monoclinic Ba3TlBr in P2_1/m, #11
functional: r2SCAN+rVV10
number of electrons in occupied 4p states per Br atom: 5.8
normalized first moment of the occupied Br 4p projected density of states about EF: -5.68 eV

hexagonal Hf3Nb2Ge3 in P6_3/mcm, #193
functional: r²SCAN
cell volume per atom: 18.1 Å³ per atom

orthorhombic Y3Ag4Si4 in Immm, #71
functional: r²SCAN
R at λ = 450 nm: 39 %
R at λ = 550 nm: 41 %
R at λ = 633 nm: 46 %
R at λ = 650 nm: 47 %

rhombohedral Cs3HgI3 in R-3, #148
functional: r2SCAN+rVV10
theoretical direct gap Eg,dir with spin-orbit coupling included: 3.63 eV

cubic HfCu4Sn in F-43m, #216
functional: r²SCAN
EFG tensor eigenvalue Vzz for Hf: 0.00 ×10²¹ V/m²
EFG tensor eigenvalue Vzz for Cu: -5.01 ×10²¹ V/m²
quadrupole asymmetry parameter for copper: 0.00
magnitude of CQ(Cu): 26.7 MHz
highest NQR transition frequency for Cu: 13.3 MHz
EFG tensor eigenvalue Vzz for Sn: 0.00 ×10²¹ V/m²

tetragonal CaC4O4 in I4_1/amd, #141
functional: r2SCAN shifted to the HSE06 gap
static index of refraction (electronic only): 1.72
electronic contribution to the dielectric constant: 2.97
real refractive index (589 nm): 1.76
optical anisotropy Δn in the long-wavelength limit: 0.377
Δn(589 nm): 0.422
Vd: 27

Na5(CN2)3 in Im-3m
functional: r²SCAN
shortest C–N bond length: 1.23 Å
shortest Na–N bond length: 2.35 Å

monoclinic Cs2NpO2Se2 in C2/m, #12
functional: HSE06
theoretical Eg (direct): 1.66 eV